Relaxed structures from a DFT study of Si3H8 adsorbed on Ru/Si-terminated CsCl-type RuSi(110) precovered with 3.1 PF3 per nm²

They can include metastable forms and reference structures, such as a clean host or a free molecule. Learned potentials proposed many of the starting structures, and made any amorphous part.

A slab (F9H8P3Ru32Si35), relaxed in rev-vdW-DF2 with the first 32 atoms held:
87
Lattice="10.1525 0 0 -3.3842 9.5719 0 0 0 25" pbc="T T F"
Ru 0.846 1.196 6
Si 3.384 1.196 6
Ru 5.922 1.196 6
Si 8.46 1.196 6
Si 0 3.59 6
Ru 2.538 3.59 6
Si 5.076 3.59 6
Ru 7.614 3.59 6
Ru -0.846 5.982 6
Si 1.692 5.982 6
Ru 4.23 5.982 6
Si 6.768 5.982 6
Si -1.692 8.375 6
Ru 0.846 8.375 6
Si 3.384 8.375 6
Ru 5.922 8.375 6
Si 0 0 8.072
Ru 2.538 0 8.072
Si 5.076 0 8.072
Ru 7.614 0 8.072
Ru -0.846 2.393 8.072
Si 1.692 2.393 8.072
Ru 4.23 2.393 8.072
Si 6.768 2.393 8.072
Si -1.692 4.786 8.072
Ru 0.846 4.786 8.072
Si 3.384 4.786 8.072
Ru 5.922 4.786 8.072
Ru -2.538 7.179 8.072
Si 0 7.179 8.072
Ru 2.538 7.179 8.072
Si 5.076 7.179 8.072
Si 8.455 1.186 10.136
Ru 7.65 3.552 10.095
Ru -0.772 5.923 10.123
Ru 4.165 6.006 10.107
Si 6.775 5.984 10.11
Si -1.698 8.356 10.143
Ru 5.865 8.4 10.11
Ru 0.862 1.178 10.178
Si 3.382 1.202 10.19
Ru 5.912 1.192 10.187
Si -0.008 3.568 10.185
Ru 2.544 3.57 10.195
Si 5.087 3.624 10.156
Si 1.687 5.969 10.166
Ru 0.806 8.402 10.171
Si 3.361 8.357 10.166
Ru 5.941 4.859 12.046
Ru -2.507 7.139 12.039
Si 5.054 0.04 12.229
Ru 9.19 2.323 12.23
Si 1.709 2.386 12.239
Si 6.75 2.49 12.164
Si 3.407 4.842 12.209
Si -0.021 7.155 12.189
Ru 2.472 7.172 12.223
Si 6.772 9.484 12.16
Si 8.414 4.776 12.262
Si 5.174 7.158 12.283
Ru 2.497 0.011 12.382
Ru 4.299 2.448 12.37
Ru 0.81 4.697 12.362
Ru 4.248 9.447 12.351
H -0.624 2.281 13.918
H 2.399 7.107 13.951
Si 8.383 1.112 14.297
Si 3.503 8.29 14.351
P 4.479 2.806 14.547
P 0.541 4.796 14.584
P -1.071 9.231 14.559
F 5.634 3.746 15.079
F -2.211 8.275 15.094
H 9.35 0.451 15.228
H 7.45 1.875 15.177
F -0.833 5.34 15.165
H 2.55 9.036 15.231
F 3.312 3.5 15.36
H 6.041 6.49 15.437
F 0.101 8.566 15.387
F 2.025 0.868 15.536
F 0.586 3.485 15.466
F 1.477 5.678 15.499
F 4.723 1.612 15.553
Si 4.807 7.136 15.956
H 3.925 6.105 16.58
H 5.165 8.151 16.993

A slab (F9H8P3Ru32Si35), relaxed in rev-vdW-DF2 with the first 32 atoms held:
87
Lattice="10.1525 0 0 -3.3842 9.5719 0 0 0 25" pbc="T T F"
Ru 0.846 1.196 6
Si 3.384 1.196 6
Ru 5.922 1.196 6
Si 8.46 1.196 6
Si 0 3.59 6
Ru 2.538 3.59 6
Si 5.076 3.59 6
Ru 7.614 3.59 6
Ru -0.846 5.982 6
Si 1.692 5.982 6
Ru 4.23 5.982 6
Si 6.768 5.982 6
Si -1.692 8.375 6
Ru 0.846 8.375 6
Si 3.384 8.375 6
Ru 5.922 8.375 6
Si 0 0 8.072
Ru 2.538 0 8.072
Si 5.076 0 8.072
Ru 7.614 0 8.072
Ru -0.846 2.393 8.072
Si 1.692 2.393 8.072
Ru 4.23 2.393 8.072
Si 6.768 2.393 8.072
Si -1.692 4.786 8.072
Ru 0.846 4.786 8.072
Si 3.384 4.786 8.072
Ru 5.922 4.786 8.072
Ru -2.538 7.179 8.072
Si 0 7.179 8.072
Ru 2.538 7.179 8.072
Si 5.076 7.179 8.072
Ru 0.828 1.216 10.134
Ru 2.623 3.533 10.143
Si 0.006 3.603 10.116
Ru -0.869 6.005 10.086
Si 1.683 5.956 10.138
Si -1.683 8.379 10.149
Si 3.387 1.191 10.167
Ru 5.929 1.202 10.188
Si 8.445 1.197 10.157
Si 5.083 3.596 10.181
Ru 7.599 3.605 10.171
Ru 4.21 5.985 10.192
Si 6.771 5.987 10.167
Ru 0.854 8.379 10.171
Si 3.381 8.372 10.174
Ru 5.91 8.367 10.15
Ru 0.876 4.724 12.048
Si -0.004 0.026 12.114
Si 5.092 0.023 12.205
Si 1.639 2.39 12.193
Si 6.724 2.423 12.222
Si -1.612 4.812 12.185
Si 3.376 4.803 12.237
Si 0.007 7.07 12.175
Ru -2.435 7.165 12.214
Si 5.043 7.176 12.229
Ru 2.438 0.041 12.26
Ru 9.206 2.417 12.302
Ru 2.458 7.214 12.345
Ru 4.308 9.525 12.292
Ru 4.253 2.359 12.372
Ru 5.927 4.863 12.356
H -0.366 9.415 13.844
H 7.313 0.006 13.945
H -0.528 2.589 13.928
H 7.224 7.32 13.859
Si 8.619 1.137 14.306
Si -1.771 8.461 14.299
P 3.722 2.488 14.544
P 6.504 4.865 14.53
P 2.338 7.172 14.55
F 2.257 2.108 15.043
F 8.025 5.049 14.972
H -0.875 7.652 15.183
H 7.688 1.794 15.27
F 3.731 3.886 15.299
F 1.539 6.021 15.277
F 1.667 8.398 15.303
F 6.27 3.598 15.449
F 3.634 7.131 15.449
F 5.928 5.941 15.53
F 4.479 1.623 15.625
Si 6.771 9.534 15.643
H 6.004 8.485 16.384
H 0.627 0.88 16.642

A slab (F9H8P3Ru32Si35), relaxed in rev-vdW-DF2 with the first 32 atoms held:
87
Lattice="10.1525 0 0 -3.3842 9.5719 0 0 0 25" pbc="T T F"
Ru 0.846 1.196 6
Si 3.384 1.196 6
Ru 5.922 1.196 6
Si 8.46 1.196 6
Si 0 3.59 6
Ru 2.538 3.59 6
Si 5.076 3.59 6
Ru 7.614 3.59 6
Ru -0.846 5.982 6
Si 1.692 5.982 6
Ru 4.23 5.982 6
Si 6.768 5.982 6
Si -1.692 8.375 6
Ru 0.846 8.375 6
Si 3.384 8.375 6
Ru 5.922 8.375 6
Si 0 0 8.072
Ru 2.538 0 8.072
Si 5.076 0 8.072
Ru 7.614 0 8.072
Ru -0.846 2.393 8.072
Si 1.692 2.393 8.072
Ru 4.23 2.393 8.072
Si 6.768 2.393 8.072
Si -1.692 4.786 8.072
Ru 0.846 4.786 8.072
Si 3.384 4.786 8.072
Ru 5.922 4.786 8.072
Ru -2.538 7.179 8.072
Si 0 7.179 8.072
Ru 2.538 7.179 8.072
Si 5.076 7.179 8.072
Ru 0.785 1.241 10.125
Si 0.007 3.6 10.146
Ru -0.796 5.951 10.104
Ru 0.92 8.336 10.123
Si -1.691 8.363 10.114
Ru 5.876 8.405 10.102
Si 3.377 1.166 10.153
Ru 5.903 1.223 10.176
Si 8.455 1.203 10.155
Ru 2.575 3.563 10.172
Si 5.07 3.594 10.186
Ru 7.595 3.608 10.179
Si 1.7 5.978 10.184
Ru 4.228 5.978 10.188
Si 6.776 6.011 10.152
Si 3.392 8.382 10.166
Ru -2.514 7.198 12.05
Ru -0.866 9.519 12.043
Ru 7.667 0.041 12.227
Si 1.706 2.309 12.173
Si 6.736 2.453 12.219
Si -1.71 4.838 12.191
Ru 0.843 4.768 12.219
Si 3.376 4.771 12.24
Si 5.095 7.238 12.199
Si 1.671 9.543 12.175
Ru 9.272 2.449 12.349
Si -0.041 7.175 12.277
Si -3.318 9.529 12.256
Ru 4.216 2.336 12.385
Ru 5.91 4.847 12.357
Ru 2.537 7.201 12.36
H 7.486 0.007 13.942
H 0.827 4.872 13.951
Si 8.608 1.192 14.311
Si 0.217 3.359 14.305
P 6.131 5.192 14.525
P 4.098 1.949 14.563
P 2.356 7.264 14.587
H 1.426 2.589 14.736
F 7.134 6.307 15.032
H 9.641 0.405 15.067
F 3.054 0.906 15.126
F 1.077 7.949 15.225
F 5.35 1.351 15.328
H 7.724 1.808 15.332
F 4.914 5.648 15.42
F 2.271 5.936 15.444
F 6.632 4.03 15.481
F 3.424 8.006 15.486
F 3.799 3.119 15.585
H -0.997 5.526 16.382
Si -0.416 4.157 16.453
H 8.802 3.224 17.142
H 0.874 4.197 17.2

A slab (F9H8P3Ru32Si35), relaxed in rev-vdW-DF2 with the first 32 atoms held:
87
Lattice="10.1525 0 0 -3.3842 9.5719 0 0 0 25" pbc="T T F"
Ru 0.846 1.196 6
Si 3.384 1.196 6
Ru 5.922 1.196 6
Si 8.46 1.196 6
Si 0 3.59 6
Ru 2.538 3.59 6
Si 5.076 3.59 6
Ru 7.614 3.59 6
Ru -0.846 5.982 6
Si 1.692 5.982 6
Ru 4.23 5.982 6
Si 6.768 5.982 6
Si -1.692 8.375 6
Ru 0.846 8.375 6
Si 3.384 8.375 6
Ru 5.922 8.375 6
Si 0 0 8.072
Ru 2.538 0 8.072
Si 5.076 0 8.072
Ru 7.614 0 8.072
Ru -0.846 2.393 8.072
Si 1.692 2.393 8.072
Ru 4.23 2.393 8.072
Si 6.768 2.393 8.072
Si -1.692 4.786 8.072
Ru 0.846 4.786 8.072
Si 3.384 4.786 8.072
Ru 5.922 4.786 8.072
Ru -2.538 7.179 8.072
Si 0 7.179 8.072
Ru 2.538 7.179 8.072
Si 5.076 7.179 8.072
Si -0.011 3.551 10.135
Ru -0.795 5.925 10.11
Si 1.685 5.945 10.145
Si 6.788 6.022 10.142
Si 3.352 8.35 10.148
Si -1.686 8.38 10.095
Ru 5.865 8.407 10.089
Ru 0.861 1.183 10.172
Si 3.395 1.194 10.173
Ru 5.893 1.219 10.176
Si 8.415 1.167 10.156
Ru 2.558 3.562 10.194
Si 5.091 3.604 10.171
Ru 7.602 3.606 10.181
Ru 4.229 5.969 10.162
Ru 0.833 8.369 10.165
Ru -2.488 7.28 12.02
Si 5.068 7.258 12.134
Si 1.756 2.363 12.237
Si 6.79 2.482 12.205
Si 3.431 4.743 12.211
Si -1.718 4.897 12.218
Si -0.048 7.136 12.177
Si -3.349 9.546 12.179
Si 1.685 9.523 12.204
Ru 4.124 9.472 12.229
Ru 9.226 2.221 12.309
Ru 0.719 4.618 12.301
Ru 2.416 6.998 12.271
Ru 2.592 0.026 12.365
Ru 4.338 2.471 12.401
Ru 5.978 4.98 12.378
H 2.466 7.164 14.004
H 4.028 9.427 13.958
Si 8.633 0.991 14.287
Si -0.135 3.463 14.256
Si 1.617 5.696 14.286
P 5.922 5.646 14.521
P -1.005 9.12 14.531
P 4.718 2.275 14.58
F 5.639 7.178 14.849
H 9.628 0.113 14.959
F -2.076 8.057 14.998
H -1.119 4.149 15.138
H 2.628 4.976 15.095
F 5.052 0.853 15.19
H 0.833 2.82 15.201
F 6.001 2.954 15.222
H 0.648 6.257 15.265
H 7.88 1.623 15.407
F 0.178 8.479 15.356
F 7.176 5.493 15.462
F 2.001 0.666 15.581
F 4.835 5.14 15.553
F 3.682 2.72 15.678

A slab (F9H8P3Ru32Si35), relaxed in rev-vdW-DF2 with the first 32 atoms held:
87
Lattice="10.1525 0 0 -3.3842 9.5719 0 0 0 27.5" pbc="T T F"
Ru 0.846 1.196 6
Si 3.384 1.196 6
Ru 5.922 1.196 6
Si 8.46 1.196 6
Si 0 3.59 6
Ru 2.538 3.59 6
Si 5.076 3.59 6
Ru 7.614 3.59 6
Ru -0.846 5.982 6
Si 1.692 5.982 6
Ru 4.23 5.982 6
Si 6.768 5.982 6
Si -1.692 8.375 6
Ru 0.846 8.375 6
Si 3.384 8.375 6
Ru 5.922 8.375 6
Si 0 0 8.072
Ru 2.538 0 8.072
Si 5.076 0 8.072
Ru 7.614 0 8.072
Ru -0.846 2.393 8.072
Si 1.692 2.393 8.072
Ru 4.23 2.393 8.072
Si 6.768 2.393 8.072
Si -1.692 4.786 8.072
Ru 0.846 4.786 8.072
Si 3.384 4.786 8.072
Ru 5.922 4.786 8.072
Ru -2.538 7.179 8.072
Si 0 7.179 8.072
Ru 2.538 7.179 8.072
Si 5.076 7.179 8.072
Ru 0.795 1.241 10.133
Ru 7.67 3.547 10.135
Ru 2.594 3.553 10.147
Ru -0.853 5.99 10.091
Ru 4.174 6.018 10.133
Ru 0.908 8.34 10.138
Ru 5.93 8.372 10.093
Si 3.365 1.173 10.176
Ru 5.864 1.241 10.151
Si 8.45 1.172 10.169
Si 0.013 3.612 10.165
Si 5.092 3.615 10.176
Si 1.674 5.963 10.168
Si 6.773 5.988 10.171
Si -1.695 8.371 10.17
Si 3.402 8.394 10.167
Ru 0.831 4.789 12.11
Ru 5.944 4.806 12.096
Ru -2.539 7.18 12.131
Ru -0.859 9.544 12.096
Ru 4.225 9.568 12.112
Si 1.691 2.373 12.221
Si 6.773 2.417 12.214
Si 3.409 4.803 12.217
Si 1.675 9.568 12.221
Ru -0.836 2.385 12.341
Si -1.696 4.814 12.269
Si -0.024 7.181 12.278
Ru 2.543 7.165 12.342
Si 5.106 7.185 12.271
Si 6.775 9.546 12.28
Ru 4.213 2.403 12.366
P 4.236 2.383 14.584
P 9.29 2.401 14.56
P 2.509 7.148 14.559
F 8.884 1.09 15.341
F 8.345 3.4 15.331
F 1.689 6.027 15.312
F 3.317 1.368 15.365
F 5.58 2.076 15.358
F 0.46 2.718 15.364
F 3.834 3.686 15.383
F 3.856 7.004 15.366
F 1.932 8.385 15.357
H -1.193 8.439 15.96
H -1.439 6.073 16.42
H 6.786 7.542 16.533
Si -1.901 7.438 16.816
H 1.912 1.467 18.793
Si -1.479 7.876 19.083
H 9.879 0.597 19.36
H -0.014 7.74 19.351
Si 1.189 0.467 19.635
H -2.198 6.872 19.926
H 1.434 0.784 21.072

A slab (F9H8P3Ru32Si35), relaxed in rev-vdW-DF2 with the first 32 atoms held:
87
Lattice="10.1525 0 0 -3.3842 9.5719 0 0 0 27.5" pbc="T T F"
Ru 0.846 1.196 6
Si 3.384 1.196 6
Ru 5.922 1.196 6
Si 8.46 1.196 6
Si 0 3.59 6
Ru 2.538 3.59 6
Si 5.076 3.59 6
Ru 7.614 3.59 6
Ru -0.846 5.982 6
Si 1.692 5.982 6
Ru 4.23 5.982 6
Si 6.768 5.982 6
Si -1.692 8.375 6
Ru 0.846 8.375 6
Si 3.384 8.375 6
Ru 5.922 8.375 6
Si 0 0 8.072
Ru 2.538 0 8.072
Si 5.076 0 8.072
Ru 7.614 0 8.072
Ru -0.846 2.393 8.072
Si 1.692 2.393 8.072
Ru 4.23 2.393 8.072
Si 6.768 2.393 8.072
Si -1.692 4.786 8.072
Ru 0.846 4.786 8.072
Si 3.384 4.786 8.072
Ru 5.922 4.786 8.072
Ru -2.538 7.179 8.072
Si 0 7.179 8.072
Ru 2.538 7.179 8.072
Si 5.076 7.179 8.072
Ru 0.852 1.192 10.088
Ru 5.98 1.163 10.131
Ru 2.487 3.633 10.133
Ru 7.559 3.629 10.149
Ru -0.795 5.94 10.131
Ru 0.84 8.379 10.09
Ru 5.865 8.409 10.133
Si 3.382 1.192 10.165
Si 8.479 1.216 10.165
Si -0.011 3.567 10.165
Si 5.058 3.564 10.176
Ru 4.288 5.942 10.151
Si 1.706 6.007 10.168
Si 6.787 6.008 10.176
Si -1.69 8.378 10.165
Si 3.367 8.357 10.167
Ru -0.835 2.391 12.107
Ru 4.211 2.368 12.095
Ru -2.52 7.206 12.095
Ru 2.537 7.186 12.113
Ru -0.848 9.57 12.127
Si 6.743 2.379 12.215
Si -1.689 4.81 12.214
Si 3.381 4.762 12.217
Si 5.096 7.187 12.218
Si 0.027 0 12.278
Ru 7.619 0.008 12.335
Si 1.698 2.36 12.271
Ru 0.842 4.788 12.335
Si -0.006 7.206 12.277
Si 1.66 9.565 12.272
Ru 5.929 4.783 12.367
P 7.639 0.053 14.554
P 0.855 4.748 14.553
P 5.91 4.811 14.585
F 8.489 1.165 15.286
F 1.936 3.897 15.329
F -0.414 4.206 15.322
F 6.296 0.249 15.358
F 6.077 3.462 15.389
F 4.643 5.352 15.357
F 7 5.654 15.356
F 1.04 6.093 15.361
F 4.797 8.381 15.363
H -2.327 8.484 16.709
H 1.414 8.398 17.65
H -0.736 5.444 17.951
H 6.203 7.196 17.976
Si -2.669 7.959 18.068
Si -0.921 6.613 18.866
Si 1.074 7.84 18.994
H -2.872 9.121 18.985
H 2.211 6.99 19.459
H 0.905 8.975 19.95
H -1.274 6.084 20.221

A slab (F9P3Ru32Si32), relaxed in rev-vdW-DF2 with the first 32 atoms held:
76
Lattice="10.1525 0 0 -3.3842 9.5719 0 0 0 25" pbc="T T F"
Ru 0.846 1.196 6
Si 3.384 1.196 6
Ru 5.922 1.196 6
Si 8.46 1.196 6
Si 0 3.59 6
Ru 2.538 3.59 6
Si 5.076 3.59 6
Ru 7.614 3.59 6
Ru -0.846 5.982 6
Si 1.692 5.982 6
Ru 4.23 5.982 6
Si 6.768 5.982 6
Si -1.692 8.375 6
Ru 0.846 8.375 6
Si 3.384 8.375 6
Ru 5.922 8.375 6
Si 0 0 8.072
Ru 2.538 0 8.072
Si 5.076 0 8.072
Ru 7.614 0 8.072
Ru -0.846 2.393 8.072
Si 1.692 2.393 8.072
Ru 4.23 2.393 8.072
Si 6.768 2.393 8.072
Si -1.692 4.786 8.072
Ru 0.846 4.786 8.072
Si 3.384 4.786 8.072
Ru 5.922 4.786 8.072
Ru -2.538 7.179 8.072
Si 0 7.179 8.072
Ru 2.538 7.179 8.072
Si 5.076 7.179 8.072
Ru 5.861 1.235 10.141
Ru 7.617 3.59 10.082
Ru -0.776 5.938 10.131
Ru 4.22 5.977 10.075
Si 6.759 5.988 10.146
Ru 0.794 8.412 10.148
Ru 5.922 8.384 10.067
Ru 0.903 1.164 10.151
Si 3.382 1.197 10.201
Si 8.459 1.191 10.164
Si -0.011 3.562 10.181
Ru 2.531 3.588 10.185
Si 5.09 3.617 10.17
Si 1.716 6.007 10.179
Si -1.712 8.352 10.166
Si 3.392 8.376 10.169
Ru 9.291 2.379 12.111
Ru 5.93 4.821 12.094
Ru 7.596 7.145 12.076
Ru 2.568 7.203 12.115
Ru 4.235 9.569 12.105
Si 1.685 2.386 12.241
Si 6.801 2.384 12.224
Si 3.393 4.835 12.204
Si 8.433 4.763 12.245
Si 0.009 7.169 12.179
Si 6.722 9.547 12.243
Si 5.102 0.005 12.277
Ru 4.259 2.437 12.345
Ru 0.843 4.786 12.352
Si 5.09 7.208 12.361
Ru -0.876 9.532 12.361
P 4.557 2.71 14.53
P 0.672 4.878 14.558
P -1.055 9.2 14.555
F 5.684 3.7 15.037
F -2.181 8.234 15.097
F -0.571 5.604 15.213
F 4.958 1.478 15.432
F 3.402 3.272 15.446
F 0.574 3.547 15.395
F 1.788 5.611 15.395
F 0.148 8.568 15.358
F 2.034 0.837 15.526
